First-principles data

crystal; space group; method; result
CaLa4Pt4; I4/m; DFT-r2SCAN; ρ × λ (worst axis) 26.7 ×10⁻¹⁶ Ω m²
Ta5As4; I4/m; DFT-r2SCAN; absorptive part ε2 of the interband dielectric function averaged from 800 to 2500 nm 36
Ni3Co3Te8; R-3m; DFT-r2SCAN; "mean Bader charge on nickel atoms 0.04 e; mean Bader charge on cobalt atoms 0.14 e; mean Bader charge on tellurium atoms -0.07 e"
orthorhombic perovskite SrPbO3; -; DFT-r2SCAN; "effective hole mass parallel to a 0.89 m0; effective mass of holes in the c direction 1.4 m0; hole mass along the b-axis 1.8 m0"